Si(100)-(2×1), with one H on each dimer atom, reaction Si-H* + Si2H6 → Si-SiH3* + SiH4 (ligand exchange on a hydrogen-ended surface), 1.18 nm² cell by rev-vdW-DF2//r2SCAN+rVV10 (remark: not checked against measurements) → barrier height ΔE‡ referenced to the adsorbed reactant state 2.12 eV, E(TS) − E(separated reactants) 1.72 eV, reverse barrier from the adsorbed products 2.23 eV, overall activation energy (maximum energy increase from any state to any later state, including desorption) 2.12 eV
a-HfO2 with an OH site density of 6.7 sites/nm², reaction O-H* + Hf(MeCp)2Me(OMe) → O-Hf(MeCp)2Me* + MeOH (Hf(MeCp)2Me(OMe) = methoxo(methyl)bis(methylcyclopentadienyl)hafnium), cell footprint 1.19 nm² by optB88-vdW//r2SCAN+rVV10 (remark: r2SCAN+rVV10 missed its lab check on barriers; a lower path may exist; one patch of a glass that a learned potential made) → transition-state energy relative to the adsorbed state 0.94 eV, transition-state energy referenced to the reactants at infinite separation -0.77 eV